First-principles data

[r²SCAN+rVV10] porous organosilicate glass (SiCOH) with two methyl groups to three Si (modelled as Si27C18O45H54), reaction Si-CH3 + H2S → Si-SH + CH4 of one molecule with one Si-CH3 bond, at one 1.84 Å bond picked as typical, with the attacked Si bonded to O at 1.62, O at 1.62, O at 1.64 and C at 1.84 Å, and the leaving C to H at 1.09, H at 1.09, H at 1.09 and Si at 1.84 Å at angles of 111°, 111° and 111° to the bond, at the transition state (remark: the glass is a bond-switching model): imaginary wavenumber with the rest of the glass held still = 752 cm-1, distance from the attacked Si to the leaving C = 2.18 Å, distance from the attacked Si to the molecule's S = 2.56 Å, distance from the molecule's S to the transferred H = 1.80 Å, distance from the leaving C to the transferred H = 1.29 Å
[r²SCAN+rVV10] Si4O5N2 with an amorphous structure, reaction Si-N + H2 → Si-H + H-N of one molecule with one Si-N bond, at one 1.84 Å bond picked for a low transition state and for a low product, with the attacked Si bonded to 3 O and 1 N, and the leaving N to 3 Si at angles of 110° and 142° to the bond, at the transition state (remark: a learned potential made the glass): imaginary wavenumber with the rest of the glass held still = 472 cm-1, distance from the attacked Si to the leaving N = 2.63 Å, distance from the attacked Si to the molecule's attacking H = 1.85 Å, distance from the molecule's attacking H to the transferred H = 0.82 Å, distance from the leaving N to the transferred H = 1.77 Å
[r²SCAN+rVV10] phosphosilicate glass with one P to eight Si (modelled as Si32P4O74), reaction Si-O + H2S → Si-SH + H-O of one molecule with one Si-O bond, at one 1.61 Å bond picked as typical, with the attacked Si bonded to 4 O, and the leaving O to 2 Si at an angle of 158° to the bond, at the transition state (remark: the glass is a bond-switching model): imaginary wavenumber with the rest of the glass held still = 130 cm-1, distance from the attacked Si to the leaving O = 1.99 Å, distance from the attacked Si to the molecule's S = 2.36 Å, distance from the molecule's S to the transferred H = 1.83 Å, distance from the leaving O to the transferred H = 1.07 Å
[r²SCAN+rVV10] amorphous Si40O70 (SiOₓ, x = 1.75), reaction Si-Si + NH3 → Si-NH2 + H-Si of one molecule with one Si-Si bond, at the TS, representative 2.35 Å Si–Si bond, attacked Si with 3 O + 1 Si neighbours, leaving Si with 3 O + 1 Si neighbours at 102°, 103°, 132° to the bond (remark: the glass is a bond-switching model; other bonds change too): imaginary wavenumber with the rest of the glass held still = 1252 cm-1, distance from the attacked Si to the leaving Si = 2.71 Å, distance from the attacked Si to the molecule's N = 1.88 Å, distance from the molecule's N to the transferred H = 1.42 Å, distance from the leaving Si to the transferred H = 1.71 Å